## monoclinic CoGe
r²SCAN results
net moment: 0.00 μB/atom

## Fe$_4$CdCuO$_8$ [Cm]
r²SCAN results
net moment: 0.00 μB/atom

## Mg$_8$O$_9$H$_2$ [C2/m]
r2SCAN+rVV10 results
net moment: 0.00 μB/atom

## Na$_2$H$_2$O [P4$_2$/m]
GGA-PBE results
net moment: 0.00 μB/atom

## Tl$_2$LiO$_2$F$_3$ [P$\bar{3}$m1]
r2SCAN+rVV10 results
net moment: 0.00 μB/atom

## FeCuSiO$_4$ [Fdd2]
r2SCAN+rVV10 results
net moment: 0.00 μB/atom

## TcFeRbO$_5$ [C2/m]
r2SCAN+U results
net moment: 0.50 μB/atom

## Li$_2$SiAs$_2$ [Cc]
r²SCAN results
net moment: 0.00 μB/atom

## MnLaTlO$_4$ [P4/nmm]
r2SCAN+rVV10 results
remark: the magnetic order is undecided
net moment: 0.43 μB/atom

## AlYH$_6$ [R$\bar{3}$m]
HSE06 results
net moment: 0.00 μB/atom

## Rb2CaPbO4 [C2/m]
r²SCAN results
net moment: 0.00 μB/atom

## cubic Ti$_2$C
GGA-PBE results
net moment: 0.00 μB/atom

## Cs3EuI5 [I4/mcm]
GGA-PBE results
net moment: 0.78 μB/atom

## RaS·8H$_2$O [P4]
r2SCAN+rVV10 results
net moment: 0.00 μB/atom

## ThIr3B2 [P6/mmm]
GGA-PBEsol results
net moment: 0.00 μB/atom

## LiYSn [Pnma]
r²SCAN results
net moment: 0.00 μB/atom

## Ti$_2$Tb$_2$O$_5$S$_2$ [I4/mmm]
r²SCAN results
remark: 4f moments left out
net moment: 0.00 μB/atom

## Ru$_2$CoO$_4$ [Fd$\bar{3}$m]
r2SCAN+U results
remark: the magnetic order is undecided
net moment: 0.29 μB/atom

## YbPbS$_2$ [R$\bar{3}$m]
r²SCAN results
net moment: 0.00 μB/atom

## Hf$_2$NiTe$_2$ [P6$_3$/mmc]
r2SCAN+rVV10 results
net moment: 0.16 μB/atom

## Hf3ZrO8 [Pm]
r²SCAN results
net moment: 0.00 μB/atom

## V$_4$Hf$_5$MgF$_{30}$ [R$\bar{3}$]
r2SCAN+U results
remark: the magnetic order is undecided
net moment: 0.00 μB/atom

## NbAl4 [Cmcm]
r²SCAN results
net moment: 0.00 μB/atom

## Bi$_4$Na$_5$Se$_9$ [C2/m]
r²SCAN results
remark: the magnetic order is undecided
net moment: 0.01 μB/atom

## AgCo$_3$N [Pm$\bar{3}$m]
r²SCAN results
net moment: 1.01 μB/atom

## Ti$_2$CaBaN$_4$ [P4mm]
HSE06 results
net moment: 0.00 μB/atom

## K3FeF5 [C2/c]
r2SCAN+U results
remark: the magnetic order is undecided
net moment: 0.44 μB/atom

## K$_2$O [Fd$\bar{3}$m]
HSE06 results
net moment: 0.00 μB/atom

## TaCr$_2$O$_6$ [P2$_1$]
r2SCAN+U+rVV10 results
net moment: 0.56 μB/atom

## ErFeO3 [Pnma]
r2SCAN+U results
remark: 4f moments left out
net moment: 0.00 μB/atom

## CuMo6Se8 [R-3]
r²SCAN results
net moment: 0.00 μB/atom

## Ti4C2N [C2/m]
r²SCAN results
net moment: 0.00 μB/atom